Simulation summary

When ZnCdTe<sub>2</sub> in I-42d, no. 122 is calculated with DFT-r2SCAN, the shear modulus (Hill average) is 19.35 GPa, the Young's modulus (Hill average) is 50.80 GPa, the elastic constant C11 is 62.11 GPa, the elastic constant C12 is 37.26 GPa, the elastic constant C13 is 36.96 GPa and the elastic constant C33 is 59.91 GPa.